Simulation summary

reaction Si2H6* → SiH3SiH2* + H* on Si-terminated CoSi2(111) precovered with 4.0 (Cp) per nm², lateral cell area: 1.49 nm²; RPBE//rev-vdW-DF2 (remark: the layer has a lower arrangement that the search missed); ETS − E(gas-phase reactant): 2.11 eV